First-principles data

rhombohedral MoS2 by r2SCAN with independent particles and HSE06's gap, where absorption reaches 1 per μm (remark: by direct transitions alone, 0.73 eV above the indirect gap) => photon energy at which the absorption coefficient reaches 1 μm⁻¹ 2.13 eV